First-principles data

Compound & Symmetry & System & Functional & Volume [Å³ per atom] \\
\hline
MgCu$_{2}$F$_{6}$ & P$\bar{3}$1m & - & PBEsol & 11.1 \\
TaNbB$_{3}$ & Amm2 & [010] axis strained uniaxially by +0.5% & MACE-MPA-0 (machine-learned potential) & 10.2 \\
BiSc$_{3}$O$_{6}$ & R$\bar{3}$ & - & HSE06 & 13.7 \\
Pd$_{3}$Cu$_{3}$Au$_{2}$ & Cmmm & +1% biaxial strain parallel to (001) & EAM (force field) & 14.4 \\
Rh$_{3}$Ru$_{5}$ & P2/m & under 6 GPa & MACE-MPA-0 (machine-learned potential) & 13.8 \\
SbTeSe$_{4}$ & C2/m & - & r²SCAN+D3(BJ) & 27.0 \\
Zr$_{3}$Te$_{4}$ & R$\bar{3}$m & - & rev-vdW-DF2 & 27.2 \\
Co$_{3}$Zn$_{2}$Al & I4/mmm & - & PET-OMat-S (machine-learned potential) & 11.8 \\